Computed values

According to WC, Ca2Li3 (P-3m1) has a density of states N(E) averaged over approximately E_F ± 0.2 eV of 0.843 states/eV per atom, an elastic constant C11 of 15.85 GPa, an elastic constant C12 of 17.72 GPa, an elastic constant C13 of 15.34 GPa, an elastic constant C33 of 23.57 GPa and an elastic constant C44 of 12.80 GPa.

According to HSE03, TaHf3C4 (Pm-3m, no. 221) has a density of states N(E) averaged over approximately E_F ± 0.2 eV of 0.144 states/eV per atom.

According to HSE06 hybrid DFT, white tin (tin) (+1.2% biaxial strain in the (100) plane) has a density of states N(E) averaged over approximately E_F ± 0.2 eV of 0.415 states/eV per atom and a mean Fermi velocity ⟨v_F⟩ of 14.17 10⁵ m/s.

According to r²SCAN+rVV10, RhPt2Sn (P4/mmm) has a density of states N(E) averaged over approximately E_F ± 0.2 eV of 0.610 states/eV per atom and a mean Fermi velocity ⟨v_F⟩ of 3.119 10⁵ m/s.

According to DFT (PBEsol), Ta3Zr5 (P4/mmm, no. 123) (on the lattice of Ta3Nb5) has a density of states N(E) averaged over approximately E_F ± 0.2 eV of 1.514 states/eV per atom.

At the DFT (PBEsol) level, MnAg8 (I4/mmm) (remark: not the ground state) shows a density of states N(E) averaged over approximately E_F ± 0.2 eV of 0.381 states/eV per atom, a degree of spin polarisation around E_F of -29.89 %, a VRH shear modulus G of 33.34 GPa, a VRH-averaged elastic modulus E of 91.39 GPa, an elastic constant C11 of 174.8 GPa and an elastic constant C12 of 70.86 GPa.

At the SCAN+rVV10 level, BaAuCdGe2 (I-4m2) shows a density of states N(E) averaged over approximately E_F ± 0.2 eV of 0.265 states/eV per atom.

According to MN15-L, MnNiO2 (Cmmm) (at 4 GPa) (remark: doubtful) has a density of states N(E) averaged over approximately E_F ± 0.2 eV of 0.412 states/eV per atom, a degree of spin polarisation around E_F of -36.43 % and a maximum site-projected spin moment of 4.507 μB.

At the r2SCAN meta-GGA level, Ta2V3Ni (R-3m, no. 166) shows a density of states N(E) averaged over approximately E_F ± 0.2 eV of 1.088 states/eV per atom.

According to DFT-LDA, CrMnAl (I4mm, no. 107) has a density of states N(E) averaged over approximately E_F ± 0.2 eV of 0.486 states/eV per atom and a mean Fermi velocity ⟨v_F⟩ of 3.388 10⁵ m/s.

At the r2SCAN meta-GGA level, Ti2RhPtSi2 (P-6m2) shows a density of states N(E) averaged over approximately E_F ± 0.2 eV of 0.630 states/eV per atom, a VRH shear modulus G of 65.69 GPa, a VRH-averaged elastic modulus E of 177.6 GPa, an elastic constant C11 of 354.5 GPa, an elastic constant C12 of 177.2 GPa and an elastic constant C13 of 134.1 GPa.

At the DFT (PBEsol) level, Au2In2B (Immm) (on the lattice of Ir2In2B) shows a density of states N(E) averaged over approximately E_F ± 0.2 eV of 0.375 states/eV per atom.

At the vdW-DF2 level, CdTlF6 (R-3, no. 148) shows a density of states N(E) averaged over approximately E_F ± 0.2 eV of 0.485 states/eV per atom.

According to HSE12s+SOC, Hf2OSe (P63/mmc) has a density of states N(E) averaged over approximately E_F ± 0.2 eV of 0.208 states/eV per atom.

At the rev-vdW-DF2 level, TiTe3 (Cmcm) shows a density of states N(E) averaged over approximately E_F ± 0.2 eV of 0.382 states/eV per atom.

At the r2SCAN meta-GGA level, Sc3C (R-3c, no. 167) (on the lattice of Sc3O) shows a density of states N(E) averaged over approximately E_F ± 0.2 eV of 1.256 states/eV per atom.

According to DFT-LDA, PdTe2 (P-3m1) (-2.25% uniaxial strain along [0001], other dimensions held) has a density of states N(E) averaged over approximately E_F ± 0.2 eV of 0.474 states/eV per atom, a mean Fermi velocity ⟨v_F⟩ of 6.925 10⁵ m/s, a ΔE vs. the undeformed cell of 3.345 meV atom⁻¹ and a tension-positive uniaxial stress of -2.106 GPa.

According to r2SCAN meta-GGA, VMo2 (I4/mmm, no. 139) has a density of states N(E) averaged over approximately E_F ± 0.2 eV of 0.483 states/eV per atom, a mean Fermi velocity ⟨v_F⟩ of 7.114 10⁵ m/s, a direction-averaged ω_p of 7.136 eV, a basal-plane Drude plasma energy ħω_p of 7.209 eV, an intraband plasma frequency ω_p (E ∥ c) of 6.986 eV and a (ρλ)_avg over directions of 8.086 10⁻¹⁶ Ω m².

According to HSEsol, SrRh2B2N (I4/mmm) (at 5 GPa) has a density of states N(E) averaged over approximately E_F ± 0.2 eV of 0.134 states/eV per atom.

According to WC, Ca2MgY (P4mm, no. 99) has a density of states N(E) averaged over approximately E_F ± 0.2 eV of 1.425 states/eV per atom and a mean Fermi velocity ⟨v_F⟩ of 1.886 10⁵ m/s.

According to WC, Hf3Zn2In (P4/mmm, no. 123) (+1% uniaxial strain along [001]) has a density of states N(E) averaged over approximately E_F ± 0.2 eV of 0.749 states/eV per atom.

At the DFT (PBEsol) level, Ba2MgIn3 (Cm) (at 1 GPa) shows a density of states N(E) averaged over approximately E_F ± 0.2 eV of 0.580 states/eV per atom.

At the DFT (PBEsol) level, SrMn2Sb2 (P-3m1, no. 164) (-2% biaxial strain in the (0001) plane) (remark: not the ground state) shows a density of states N(E) averaged over approximately E_F ± 0.2 eV of 1.155 states/eV per atom, a degree of spin polarisation around E_F of -47.59 %, a maximum site-projected spin moment of 3.096 μB, a ΔE vs. the undeformed cell of 3.984 meV atom⁻¹ and an average in-plane stress (tensile positive) of -1.183 GPa.

According to WC, HfRh (Cmcm, no. 63) has a density of states N(E) averaged over approximately E_F ± 0.2 eV of 0.600 states/eV per atom and a mean Fermi velocity ⟨v_F⟩ of 4.213 10⁵ m/s.

At the PBEsol+SOC level, In3NAs2 (P3m1) shows a density of states N(E) averaged over approximately E_F ± 0.2 eV of 0.123 states/eV per atom.

At the HSE06 hybrid DFT level, NiAg2Cu3 (P2/m, no. 10) shows a density of states N(E) averaged over approximately E_F ± 0.2 eV of 0.271 states/eV per atom.

According to HSE06 hybrid DFT, SrAgBi (I41md, no. 109) has a density of states N(E) averaged over approximately E_F ± 0.2 eV of 0.093 states/eV per atom.

At the vdW-DF3-opt1 level, AuGaSn (F-43m, no. 216) shows a density of states N(E) averaged over approximately E_F ± 0.2 eV of 0.359 states/eV per atom and a mean Fermi velocity ⟨v_F⟩ of 10.51 10⁵ m/s.

According to HISS, W6RuCo (Pm-3, no. 200) has a density of states N(E) averaged over approximately E_F ± 0.2 eV of 0.598 states/eV per atom.

According to HISS+SOC, Ta4AlW5 (P4/mmm, no. 123) has a density of states N(E) averaged over approximately E_F ± 0.2 eV of 0.488 states/eV per atom.

According to r2SCAN meta-GGA, BaPtAl3 (I4mm) has a density of states N(E) averaged over approximately E_F ± 0.2 eV of 0.481 states/eV per atom.

At the r2SCAN meta-GGA level, PdCu2Ag (P4/mmm, no. 123) shows a density of states N(E) averaged over approximately E_F ± 0.2 eV of 0.232 states/eV per atom, a VRH shear modulus G of 41.56 GPa, a VRH-averaged elastic modulus E of 114.1 GPa, an elastic constant C11 of 210.8 GPa, an elastic constant C12 of 97.72 GPa and an elastic constant C13 of 142.1 GPa.